Relaxed structures from a DFT study of a Ga vacancy near the interface of Al2O3 on Ga-terminated GaAs(001)

They can include metastable forms and reference structures, such as a clean host or a free molecule. Learned potentials proposed many of the starting structures, and made any amorphous part.

A periodic cell (Al112As96Ga111H4O190, charge +1), relaxed in HSE06:
513
Lattice="11.3358 11.3358 0 -11.3358 11.3358 0 -0.0466 0.1965 31.2178" pbc="T T T"
O 1.72 4.067 0.244
Ga -2.678 8.673 0.157
Ga 8.66 8.68 0.15
Ga -8.776 8.806 0.227
Ga 2.564 8.807 0.221
O 1.745 15.408 0.245
Ga -11.214 11.23 0.32
Ga 0.139 11.24 0.33
Ga -3.178 14.07 0.252
Ga 8.159 14.058 0.255
Ga -5.543 16.821 0.318
Ga 5.799 16.805 0.331
Ga -6.086 11.788 0.487
Ga 5.26 11.79 0.479
Ga 2.842 2.878 0.974
Ga 2.868 14.222 0.977
As -1.533 4.264 1.392
As -1.526 15.615 1.391
As 1.24 7.137 1.461
As -4.267 7.224 1.506
As 7.062 7.247 1.488
As 1.247 18.47 1.483
As -7.25 10.033 1.711
As -1.45 10.035 1.741
As 4.094 10.039 1.703
As 9.885 10.023 1.747
As 4.357 4.416 1.945
As -10.014 12.644 1.928
As 1.355 12.651 1.937
As -4.382 12.788 1.872
As 6.959 12.772 1.877
As 4.38 15.74 1.981
Ga -2.881 17.063 2.924
Ga -0.145 2.931 3.003
Ga -2.89 5.675 2.952
Ga 2.659 5.807 3.003
Ga -5.728 8.581 2.995
Ga 5.603 8.588 2.994
Ga -0.112 14.288 2.99
Ga 2.695 17.159 3.034
Ga -0.057 8.503 3.051
Ga -0.052 19.844 3.074
Ga 8.438 11.346 3.196
Ga -2.894 11.367 3.19
Ga -8.573 11.317 3.31
Ga 2.803 11.323 3.319
Ga -5.65 14.285 3.33
Ga 5.705 14.255 3.361
As 1.308 4.319 4.443
As -1.506 7.094 4.446
As 4.129 7.197 4.425
As -7.16 7.198 4.46
As -4.343 9.944 4.525
As 6.99 9.928 4.543
As 9.824 12.849 4.535
As -1.496 12.891 4.505
As 1.335 15.664 4.455
As -1.505 18.437 4.479
As -4.185 4.332 4.645
As 1.311 9.904 4.583
As -7.14 12.817 4.61
As -4.213 15.76 4.575
As 1.302 21.229 4.616
As 4.23 12.787 4.675
Ga 2.708 2.902 5.92
Ga -0.115 5.691 5.893
Ga -5.732 5.765 5.894
Ga 5.516 5.762 5.861
Ga -2.904 8.518 5.905
Ga 2.727 8.488 5.947
Ga 8.435 8.537 5.947
Ga -0.087 11.423 5.909
Ga 2.75 14.264 5.943
Ga -0.051 17.069 5.913
Ga -8.526 8.555 5.974
Ga -5.71 11.397 5.982
Ga 11.219 11.395 5.959
Ga -2.866 14.28 5.978
Ga 5.679 11.369 6.062
Ga 8.449 14.128 6.101
As 4.165 4.317 7.304
As 1.288 7.113 7.342
As -1.5 9.989 7.309
As 4.222 15.657 7.333
As 1.399 18.453 7.347
As 1.331 1.466 7.362
As -1.475 4.297 7.399
As 6.915 7.149 7.361
As -4.329 7.152 7.361
As 4.156 9.906 7.372
As -7.137 9.994 7.386
As 9.818 9.958 7.406
As 1.342 12.818 7.354
As -4.295 12.852 7.363
As -1.466 15.696 7.381
As 7.117 12.611 7.611
Ga 2.732 5.706 8.701
Ga 5.658 14.23 8.746
Ga -0.009 19.895 8.739
Ga -0.074 2.871 8.791
Ga -2.911 5.729 8.778
Ga -5.715 8.588 8.792
Ga -0.095 8.586 8.753
Ga -8.562 11.407 8.794
Ga -2.879 11.415 8.753
Ga 2.743 11.377 8.794
Ga -0.073 14.248 8.789
Ga -5.738 14.267 8.76
Ga -2.905 17.105 8.803
Ga 2.827 17.074 8.77
As 5.663 8.671 8.884
Ga 8.46 11.009 9.236
As 4.146 7.164 10.117
As 4.162 12.864 10.146
As 1.352 15.695 10.144
As 1.361 4.317 10.158
As -1.507 7.178 10.177
As -4.287 10.023 10.175
As 1.313 9.999 10.214
As -7.132 12.843 10.181
As -1.488 12.824 10.203
As 9.883 12.779 10.245
As -4.323 15.679 10.203
As 7.019 15.658 10.219
As 4.191 18.526 10.209
As -1.512 18.589 10.159
As 1.361 21.34 10.228
Ga 8.442 9.041 11.248
Ga -0.035 5.773 11.536
Ga -0.059 17.15 11.537
Ga 2.796 2.947 11.572
Ga -5.714 5.796 11.618
Ga 5.669 5.868 11.593
Ga -2.903 8.609 11.611
Ga 2.754 8.601 11.62
Ga -5.686 11.438 11.595
Ga -2.929 14.221 11.625
Ga 8.458 14.222 11.606
Ga 2.713 14.285 11.588
Ga 0.024 0.147 11.701
Ga -8.548 8.605 11.671
Ga -0.071 11.444 11.658
Ga 5.426 11.687 11.824
As 7.067 7.483 12.83
As -1.417 4.329 12.932
As 4.187 4.42 12.921
As -1.444 15.688 12.904
As 4.149 15.694 12.949
As 1.348 7.136 13.025
As -7.066 10.046 13.037
As 4.241 10.009 13.026
As 9.911 10.013 13.018
As 1.337 18.48 13.038
As 1.446 1.578 13.08
As -4.345 7.26 13.051
As -1.466 9.985 13.054
As -4.337 12.821 13.101
As 7.064 12.843 13.135
As 1.358 12.883 13.054
Ga -2.844 17.239 14.128
Ga -2.83 5.777 14.246
Ga -0.023 3.011 14.448
Ga 2.811 5.737 14.444
Ga 2.868 11.521 14.446
Ga -5.824 14.345 14.391
Ga 5.481 14.323 14.426
Ga -0.076 14.356 14.441
Ga 2.781 17.06 14.449
Ga -0.02 8.597 14.482
Ga 5.623 8.621 14.544
Ga -2.901 11.338 14.499
Ga 8.497 11.31 14.508
Ga -8.41 11.516 14.454
Ga -0.015 19.946 14.48
Ga -5.779 8.63 14.595
As -4.316 15.885 15.509
As -4.331 4.464 15.586
As -1.437 1.52 15.803
As -1.479 7.061 15.829
As -9.735 9.978 15.775
As 1.581 9.97 15.779
As -1.471 12.861 15.799
As -1.491 18.419 15.803
As 4.035 7.268 15.852
As 4.006 18.561 15.89
As 1.395 4.347 15.959
As -7.191 13.03 15.984
As 4.122 12.994 15.99
As 1.362 15.668 15.952
As -4.243 9.973 16.086
As 7.109 9.976 16.072
Ga 8.232 14.239 16.898
Ga -3.117 14.306 16.867
Ga -5.716 5.848 17.044
Ga 5.632 5.876 17.01
Ga -11.087 11.543 16.976
Ga 0.221 11.551 16.972
Ga 5.83 11.746 17.227
Ga -5.505 11.77 17.223
Ga 0.183 5.994 17.335
Ga -3.125 8.04 17.347
Ga 0.165 17.335 17.322
Ga -3.12 19.379 17.343
Ga 2.404 2.737 17.611
Ga 2.373 14.076 17.611
Ga 2.647 8.621 17.71
Ga 2.645 19.946 17.704
O 6.67 7.197 17.949
O 0.915 7.703 17.909
O 7.007 13.124 17.887
O -4.33 13.165 17.857
O 0.901 19.036 17.904
O -4.666 7.179 17.953
H -6.302 16.137 17.988
H 5.027 16.106 18.029
O -10.021 12.584 18.185
O 1.298 12.582 18.18
O -0.153 10.42 18.423
O -2.631 15.066 18.449
O -0.15 21.762 18.43
O -2.622 3.7 18.463
O -7.016 8.406 18.641
O 4.311 8.398 18.647
O 4.81 11.238 18.69
O -6.53 11.256 18.685
Al -0.231 8.716 18.816
Al -0.231 20.056 18.814
O -0.072 5.087 18.924
O -1.907 8.024 18.861
O -0.079 16.432 18.916
O -1.907 19.362 18.856
O 2.846 3.896 19.005
O 2.832 15.232 19
O -8.998 9.994 19.213
O 2.338 9.998 19.21
Al -5.52 7.626 19.545
Al 5.816 7.622 19.543
Al -3.783 13.794 19.477
Al 7.551 13.782 19.504
Al -10.202 11.301 19.556
Al 1.127 11.301 19.552
Al -1.303 3.884 19.688
Al -1.306 15.229 19.675
Al -7.29 9.762 19.789
Al 4.043 9.756 19.798
Al 1.383 4.76 20.137
Al -6.116 12.14 20.111
Al 5.216 12.133 20.112
O -4.952 15.126 20.068
O 6.388 15.123 20.077
Al -6.95 15.389 20.098
Al 4.385 15.391 20.086
Al 1.381 16.102 20.128
O 4.918 6.057 20.221
O 4.92 17.397 20.219
O -2.198 2.313 20.314
O 1.884 6.603 20.292
O -4.404 12.104 20.297
O 6.926 12.099 20.32
O -2.193 13.649 20.281
O 0.345 14.52 20.341
O 1.886 17.942 20.288
O 0.347 3.178 20.353
O -3.993 6.917 20.401
O -5.26 9.32 20.433
O 6.069 9.313 20.439
O -3.992 18.25 20.396
Al -2.456 7.702 20.582
O -0.017 8.606 20.589
Al -2.455 19.034 20.578
O -0.021 19.939 20.588
O -6.978 13.576 20.702
O 4.354 13.575 20.689
Al -4.106 5.206 20.81
O -0.436 11.288 20.771
O 10.904 11.286 20.781
Al -4.108 16.54 20.807
O -2.293 4.921 20.863
O -2.295 16.253 20.861
Al 3.469 6.698 21.047
O -9.473 12.227 21
O 1.858 12.232 20.992
Al 3.471 18.037 21.044
O -2.596 9.381 21.108
O 8.737 9.377 21.104
O -7.484 8.449 21.157
O 3.844 8.447 21.164
Al -4.003 10.515 21.2
Al 7.331 10.508 21.207
O -7.045 11.028 21.178
O 4.283 11.028 21.18
O 3.078 4.657 21.283
Al -1.601 12.472 21.34
O 3.081 15.996 21.276
Al 0.572 7.08 21.413
Al 9.739 12.464 21.356
Al 0.574 18.416 21.41
O 0.3 5.302 21.649
Al -0.93 9.809 21.591
O 0.3 16.64 21.643
Al -0.933 21.141 21.593
Al 0.899 2.209 21.67
Al 0.896 13.553 21.659
Al -7.942 12.525 21.823
Al 3.388 12.529 21.819
O -1.447 7.147 22.047
O -1.45 18.481 22.046
O -2.771 11.593 22.221
O 8.569 11.58 22.23
Al -6.305 9.272 22.251
Al 5.028 9.266 22.256
Al -1.348 5.271 22.393
Al -1.348 16.606 22.389
O -4.581 5.208 22.526
O -4.587 16.539 22.523
O -0.568 1.852 22.62
O -0.573 13.196 22.605
O 2.164 2.737 22.821
O -4.86 10.332 22.839
O 6.474 10.325 22.844
O 2.165 14.074 22.812
O 3.549 6.559 22.916
O 3.55 17.898 22.912
Al 2.98 4.476 23.038
O 1.053 7.688 23.018
O -5.292 7.876 23.039
O 6.042 7.87 23.042
Al 2.982 15.813 23.031
O 1.054 19.023 23.015
O -2.318 3.859 23.315
Al -5.946 6.189 23.329
Al 5.388 6.185 23.333
O -0.585 9.691 23.324
O -4.665 13.446 23.271
O 6.673 13.447 23.27
O -2.32 15.195 23.312
O -0.587 21.021 23.326
O -7.349 12.187 23.46
O 3.985 12.189 23.456
Al -4.111 15.132 23.51
Al 7.227 15.133 23.511
O -7.609 9.406 23.598
O 3.725 9.405 23.602
O -6.709 15.714 23.626
O 4.629 15.717 23.619
Al -0.682 7.626 23.825
Al 2.648 7.921 23.794
Al -3.674 11.683 23.755
Al 7.662 11.68 23.76
Al -0.682 18.96 23.823
Al 2.648 19.259 23.794
Al -1.5 2.46 24
O -0.706 5.83 24.024
Al -1.5 13.795 23.992
O -0.704 17.164 24.02
Al -4.195 8.859 24.095
Al 7.14 8.857 24.097
O -9.847 12.015 24.276
O 1.487 12.018 24.271
Al -6 12.949 24.283
Al 5.336 12.95 24.279
Al 0.379 10.662 24.476
Al -8.256 10.893 24.452
Al 3.079 10.896 24.451
Al 0.38 21.994 24.475
Al 1.532 2.564 24.611
O 2.022 4.436 24.557
O -3.088 10.189 24.568
O 8.245 10.187 24.574
Al 1.533 13.902 24.606
O 2.027 15.769 24.553
O -2.563 7.811 24.687
O -2.563 19.144 24.687
O -2.574 12.729 24.837
O 8.762 12.728 24.84
O -0.181 14.42 24.948
O -0.181 3.084 24.955
O 1.765 9.688 25.012
O 1.767 21.017 25.008
O -6.033 6.285 25.081
O 5.302 6.283 25.085
O -4.911 11.829 25.215
O 6.423 11.83 25.212
O -4.522 15.546 25.158
O 6.814 15.546 25.159
Al -0.468 4.803 25.392
Al -6.33 15.79 25.413
Al 5.006 15.792 25.406
Al -0.468 16.138 25.389
O 2.32 7.181 25.468
Al -1.854 9.379 25.504
O -6.661 13.981 25.52
O 4.674 13.983 25.513
O 2.321 18.514 25.466
Al -1.853 20.711 25.505
O -0.315 8.175 25.566
O 6.115 8.95 25.628
O -5.219 8.952 25.627
O -0.315 19.506 25.566
O -0.727 10.772 25.829
O -0.725 22.104 25.828
O -7.346 11.391 25.932
O 3.989 11.394 25.929
Al 2.239 5.458 26.01
Al 2.242 16.791 26.008
Al 1.333 8.463 26.226
Al 1.334 19.794 26.224
O -1.945 5.125 26.329
Al -5.48 7.329 26.346
Al 5.856 7.328 26.348
O -1.944 16.46 26.326
O 2.021 2.29 26.372
Al -5.689 10.519 26.371
Al 5.646 10.52 26.367
Al -3.545 12.481 26.416
Al 7.79 12.482 26.416
O 2.02 13.627 26.37
Al -2.374 7.094 26.5
Al -2.373 18.426 26.5
O 3.747 4.868 26.643
Al -7.637 13.058 26.599
Al 3.699 13.062 26.595
O 3.752 16.203 26.639
Al -3.733 4.566 26.714
O 0.622 5.229 26.73
Al -3.731 15.901 26.712
O 0.623 16.56 26.727
O -3.994 6.5 26.82
O -3.994 17.835 26.822
O -3.418 14.109 27.038
O 7.917 14.11 27.039
O -2.456 8.904 27.099
O -2.454 20.236 27.099
O -6.72 7.23 27.592
O 4.61 7.23 27.589
Al -0.805 11.075 27.557
Al 10.532 11.074 27.557
O -4.662 11.487 27.615
O 6.673 11.487 27.611
O 2.082 20.346 27.748
Al 0.855 2.286 27.77
O 2.081 9.012 27.751
O -6.511 9.832 27.844
O 4.823 9.835 27.841
O -2.269 12.009 27.801
O 9.067 12.006 27.799
Al 0.857 13.624 27.77
O -5.293 15.86 27.789
O 6.044 15.861 27.791
O -0.666 3.152 27.986
O -1.388 6.908 27.99
O -10.646 11.881 28.025
O 0.689 11.883 28.026
O -0.665 14.489 27.986
O -1.384 18.24 27.99
Al -0.935 5.165 28.084
Al -0.931 16.498 28.085
O -6.994 13.004 28.215
O 4.343 13.007 28.211
Al 4.501 5.533 28.258
Al 4.503 16.868 28.258
Al -2.326 2.649 28.424
Al -7.597 8.534 28.387
Al 3.739 8.537 28.385
Al -2.326 13.984 28.423
O -0.332 9.692 28.518
O -0.33 21.025 28.514
O -2.717 4.506 28.737
O -2.716 15.841 28.734
Al -1.678 8.535 28.761
Al -6.504 11.309 28.763
Al 4.834 11.312 28.758
Al -1.675 19.868 28.759
Al -9.915 10.342 28.914
Al 1.42 10.348 28.914
O 1.853 2.821 29.116
O 3.037 5.354 29.124
O 1.856 14.159 29.116
O 3.03 16.698 29.11
Al -3.647 11.444 29.213
Al 7.692 11.444 29.208
Al -4.393 4.846 29.282
O -8.316 11.277 29.281
O 3.022 11.281 29.281
Al -4.39 16.19 29.276
Al -8.21 13.035 29.526
Al 3.131 13.04 29.525
O 0.094 5.328 29.576
O 0.096 16.662 29.58
O -5.66 6.009 29.741
O 5.682 6.022 29.729
O -2.921 9.829 29.719
O 8.419 9.831 29.714
Al 1.709 4.558 29.788
Al 1.713 15.896 29.789
O -3.044 13.175 29.876
O 8.292 13.172 29.874
O -7.84 8.466 30.062
O 3.506 8.468 30.061
O -5.333 11.443 30.083
O 6.007 11.442 30.077
H -0.583 0.945 30.416
H -0.557 12.306 30.432
O -1.562 7.705 30.465
O -1.558 19.043 30.464
O 1.177 10.139 30.701
O 1.172 21.47 30.701
O 6.907 15.541 30.915
O -4.427 15.557 30.913
Ga -0.491 6.236 31.127
O -7.42 13.279 31.057
O 3.931 13.286 31.051
Ga -0.483 17.578 31.13
